Computed values

With r²SCAN, we obtain for Ni4PtCu4 (I4/mmm) a Cu quadrupolar coupling constant CQ (absolute value) of 3.26 MHz and a highest-frequency Cu NQR line of 1.77 MHz. With r²SCAN, we obtain for monoclinic LaScFe2Ge2C (Cm) a Sc quadrupolar coupling constant CQ (absolute value) of 10.3 MHz, a highest-frequency Sc NQR line of 2.18 MHz, an electric field gradient Vzz at C of -2.39 ×10²¹ V/m² and an asymmetry parameter of the electric field gradient at C of 0.32. Calculations on orthorhombic SrCoAl2 (Cmcm) with r²SCAN yield a Co quadrupolar coupling constant CQ (absolute value) of 37.5 MHz, a highest-frequency Co NQR line of 8.03 MHz, an electric field gradient Vzz at Al of 3.22 ×10²¹ V/m², an asymmetry parameter of the electric field gradient at Al of 0.01, an Al quadrupolar coupling constant CQ (absolute value) of 11.4 MHz and a highest-frequency Al NQR line of 3.42 MHz. With r²SCAN, we obtain for tetragonal La6MgGa (I4/mmm) a Ga quadrupolar coupling constant CQ (absolute value) of 6.77 MHz and a highest-frequency Ga NQR line of 3.38 MHz. With r²SCAN, we obtain for tetragonal SrZn2InSn (I4mm) a Zn quadrupolar coupling constant CQ (absolute value) of 9.46 MHz, a highest-frequency Zn NQR line of 2.84 MHz, an electric field gradient Vzz at In of 1.52 ×10²¹ V/m², an asymmetry parameter of the electric field gradient at In of 0.00, an In quadrupolar coupling constant CQ (absolute value) of 28.3 MHz and a highest-frequency In NQR line of 4.72 MHz. With r2SCAN+rVV10, we obtain for triclinic C22H18CoN2O10 (P-1) a Co quadrupolar coupling constant CQ (absolute value) of 165 MHz and a highest-frequency Co NQR line of 35.3 MHz. With r2SCAN+rVV10, we obtain for monoclinic C32H32N2O4Zn (C2) a Zn quadrupolar coupling constant CQ (absolute value) of 16.8 MHz and a highest-frequency Zn NQR line of 4.55 MHz. With r²SCAN, we obtain for CsScO2 (I-42d) a Sc quadrupolar coupling constant CQ (absolute value) of 7.67 MHz, a highest-frequency Sc NQR line of 1.64 MHz, an electric field gradient Vzz at O of -1.57 ×10²¹ V/m², an asymmetry parameter of the electric field gradient at O of 0.66, an O quadrupolar coupling constant CQ (absolute value) of 0.973 MHz and a highest-frequency O NQR line of 0.272 MHz. With r²SCAN, we obtain for monoclinic K3CaHAs2O8 (C2/m) a H quadrupolar coupling constant CQ (absolute value) of 0.022 MHz, a highest-frequency H NQR line of 0.021 MHz, an electric field gradient Vzz at As of 3.49 ×10²¹ V/m², an asymmetry parameter of the electric field gradient at As of 0.52, an As quadrupolar coupling constant CQ (absolute value) of 26.2 MHz and a highest-frequency As NQR line of 13.7 MHz. Calculations on monoclinic MgZn2Al6 (C2/m) with r²SCAN yield a Zn quadrupolar coupling constant CQ (absolute value) of 1.53 MHz and a highest-frequency Zn NQR line of 0.460 MHz. With r2SCAN+rVV10, we obtain for monoclinic C8H7Cl2NO (P2_1/c) a N quadrupolar coupling constant CQ (absolute value) of 3.75 MHz and a highest-frequency N NQR line of 3.17 MHz. With r²SCAN, we obtain for tetragonal Sr4CaSi3 (I4/mcm) a Ca quadrupolar coupling constant CQ (absolute value) of 4.84 MHz and a highest-frequency Ca NQR line of 1.04 MHz. Calculations on triclinic BiMn(BO3)2 (P-1) with r2SCAN+U yield a Mn quadrupolar coupling constant CQ (absolute value) of 41.1 MHz, a highest-frequency Mn NQR line of 12.3 MHz, an electric field gradient Vzz at B of 3.13 ×10²¹ V/m², an asymmetry parameter of the electric field gradient at B of 0.20, a B quadrupolar coupling constant CQ (absolute value) of 3.07 MHz and a highest-frequency B NQR line of 1.54 MHz. With r²SCAN, we obtain for monoclinic LaCuSnS3 (P2_1/m) a Cu quadrupolar coupling constant CQ (absolute value) of 19.1 MHz, a highest-frequency Cu NQR line of 9.63 MHz, an electric field gradient Vzz at Sn of -2.84 ×10²¹ V/m² and an asymmetry parameter of the electric field gradient at Sn of 0.25. Calculations on monoclinic SrLaMnNbO6 (Pc) with r2SCAN+U yield a La quadrupolar coupling constant CQ (absolute value) of 52.4 MHz, a highest-frequency La NQR line of 11.1 MHz, an electric field gradient Vzz at Mn of -0.59 ×10²¹ V/m², an asymmetry parameter of the electric field gradient at Mn of 0.86, a Mn quadrupolar coupling constant CQ (absolute value) of 4.68 MHz and a highest-frequency Mn NQR line of 1.27 MHz. With r²SCAN, we obtain for TiNbWZn (P4mm) a Zn quadrupolar coupling constant CQ (absolute value) of 6.61 MHz and a highest-frequency Zn NQR line of 1.98 MHz. Calculations on HfTaGa6 (P4/mmm) with r²SCAN yield a Ta quadrupolar coupling constant CQ (absolute value) of 1241 MHz and a highest-frequency Ta NQR line of 266 MHz. Calculations on orthorhombic CsZnUTe3 (Cmcm) with r2SCAN+rVV10 yield a Zn quadrupolar coupling constant CQ (absolute value) of 9.44 MHz and a highest-frequency Zn NQR line of 2.77 MHz. With r²SCAN, we obtain for Zr2RuZn3 (R-3m) a Ru quadrupolar coupling constant CQ (absolute value) of 51.0 MHz, a highest-frequency Ru NQR line of 15.3 MHz, an electric field gradient Vzz at Zn of -4.81 ×10²¹ V/m², an asymmetry parameter of the electric field gradient at Zn of 0.46, a Zn quadrupolar coupling constant CQ (absolute value) of 14.2 MHz and a highest-frequency Zn NQR line of 4.10 MHz. With r²SCAN, we obtain for tetragonal BaMg2Ag2 (I4/mmm) a Mg quadrupolar coupling constant CQ (absolute value) of 0.483 MHz, a highest-frequency Mg NQR line of 0.145 MHz, an electric field gradient Vzz at Ag of -5.33 ×10²¹ V/m² and an asymmetry parameter of the electric field gradient at Ag of 0.00. Calculations on CdFe2I2Br6 (P-3) with r2SCAN+U+rVV10 yield an I quadrupolar coupling constant CQ (absolute value) of 375 MHz, a highest-frequency I NQR line of 112 MHz, an electric field gradient Vzz at Br of 23.1 ×10²¹ V/m², an asymmetry parameter of the electric field gradient at Br of 0.74, a Br quadrupolar coupling constant CQ (absolute value) of 173 MHz and a highest-frequency Br NQR line of 93.8 MHz. Calculations on hexagonal Zr3PdPt2Al3 (P-62m) with r²SCAN yield a Pd quadrupolar coupling constant CQ (absolute value) of 120 MHz, a highest-frequency Pd NQR line of 36.1 MHz, an electric field gradient Vzz at Al of 0.71 ×10²¹ V/m², an asymmetry parameter of the electric field gradient at Al of 0.68, an Al quadrupolar coupling constant CQ (absolute value) of 2.51 MHz and a highest-frequency Al NQR line of 0.701 MHz. Calculations on monoclinic BaGa2Cl8 (P2/c) with r2SCAN+rVV10 yield a Ga quadrupolar coupling constant CQ (absolute value) of 5.59 MHz and a highest-frequency Ga NQR line of 3.22 MHz. Calculations on tetragonal ScRuSn2 (I4/mmm) with r²SCAN yield a Ru quadrupolar coupling constant CQ (absolute value) of 4.72 MHz and a highest-frequency Ru NQR line of 1.42 MHz. With r2SCAN+U, we obtain for CuNiInF6 (P-31c) a Ni quadrupolar coupling constant CQ (absolute value) of 0.604 MHz, a highest-frequency Ni NQR line of 0.302 MHz, an electric field gradient Vzz at In of 6.58 ×10²¹ V/m², an asymmetry parameter of the electric field gradient at In of 0.00, an In quadrupolar coupling constant CQ (absolute value) of 123 MHz and a highest-frequency In NQR line of 20.5 MHz. Calculations on trigonal Pt2SbAs (P3m1) with r²SCAN yield an As quadrupolar coupling constant CQ (absolute value) of 86.0 MHz and a highest-frequency As NQR line of 43.0 MHz. With r²SCAN, we obtain for tetragonal Ba2Pt4Sn3Bi (P-4m2) a Bi quadrupolar coupling constant CQ (absolute value) of 373 MHz and a highest-frequency Bi NQR line of 62.2 MHz. With r²SCAN, we obtain for GdCoAl4Si2 (P4/mmm) a Co quadrupolar coupling constant CQ (absolute value) of 22.4 MHz, a highest-frequency Co NQR line of 4.79 MHz, an electric field gradient Vzz at Al of -2.99 ×10²¹ V/m², an asymmetry parameter of the electric field gradient at Al of 0.86, an Al quadrupolar coupling constant CQ (absolute value) of 10.6 MHz and a highest-frequency Al NQR line of 2.87 MHz. Calculations on Cs2Rb4Au2O (I4/mmm) with r²SCAN yield a Rb quadrupolar coupling constant CQ (absolute value) of 20.3 MHz, a highest-frequency Rb NQR line of 10.2 MHz, an electric field gradient Vzz at O of -0.43 ×10²¹ V/m², an asymmetry parameter of the electric field gradient at O of 0.00, an O quadrupolar coupling constant CQ (absolute value) of 0.267 MHz and a highest-frequency O NQR line of 0.080 MHz. Calculations on orthorhombic SrCaCuGa (Amm2) with r²SCAN yield a Ca quadrupolar coupling constant CQ (absolute value) of 1.58 MHz, a highest-frequency Ca NQR line of 0.313 MHz, an electric field gradient Vzz at Cu of -4.59 ×10²¹ V/m², an asymmetry parameter of the electric field gradient at Cu of 0.71, a Cu quadrupolar coupling constant CQ (absolute value) of 24.4 MHz and a highest-frequency Cu NQR line of 13.2 MHz. Calculations on orthorhombic Nb2VGe6 (C222) with r²SCAN yield a V quadrupolar coupling constant CQ (absolute value) of 0.980 MHz and a highest-frequency V NQR line of 0.210 MHz. Calculations on hexagonal HfNi2As (P6_3/mmc) with r²SCAN yield a Ni quadrupolar coupling constant CQ (absolute value) of 13.2 MHz, a highest-frequency Ni NQR line of 6.58 MHz, an electric field gradient Vzz at As of -1.48 ×10²¹ V/m², an asymmetry parameter of the electric field gradient at As of 0.00, an As quadrupolar coupling constant CQ (absolute value) of 11.1 MHz and a highest-frequency As NQR line of 5.57 MHz.